Calculated properties

crystal	space group	method	result
K2AgGaF6	Fm-3m	r2SCAN meta-GGA	mean K Bader volume 20.2 Å^3; mean Ag Bader volume 18.1 Å^3; mean Ga Bader volume 6.4 Å^3; mean F Bader volume 14.9 Å^3
Rb4ZnSb2	R-3m	r2SCAN+rVV10	mean Rb Bader volume 35.1 Å^3; mean Zn Bader volume 31.3 Å^3; mean Sb Bader volume 68.3 Å^3
CaSb2P	P4mm	r2SCAN+rVV10	mean Ca Bader volume 14.1 Å^3; mean Sb Bader volume 31.9 Å^3; mean P Bader volume 33.7 Å^3
Sr2Pt6BSb	R-3m	r2SCAN meta-GGA	mean Sr Bader volume 17.7 Å^3; mean Pt Bader volume 22.1 Å^3; mean B Bader volume 5.4 Å^3; mean Sb Bader volume 20.2 Å^3